Simulation summary

Crystal  System  Method  Remark  Shift of the onset of the O K-edge absorption (relative to the same atom without the defect) [eV]  Shift of the centroid of the O K-edge absorption (relative to the same atom without the defect) [eV]
amorphous InGaZnO<sub>4</sub> (a-InGaZnO<sub>4</sub>)  O atom (neighbours Ga at 1.89 Å (which has 4 O), Ga at 1.92 Å (4 O), In at 2.20 Å (5 O), Zn at 2.20 Å (5 O); 2.54 Å from the defect) at an O vacancy (charge +2; the missing O was bonded to 3 In and 1 Ga; nearest metals Ga at 2.2 Å, In at 2.2 Å, In at 2.3 Å, In at 2.6 Å and Ga at 3.4 Å)  r2SCAN with a full core hole  such values missed their lab check; a learned potential made the glass  -0.03  -0.14